{"formula": "Zr₄RhCu₃", "sg": "R3̄m, #166", "xc": "r2SCAN meta-GGA", "ε2^inter(3 eV)": 8.2, "ε2^inter(5 eV)": 10}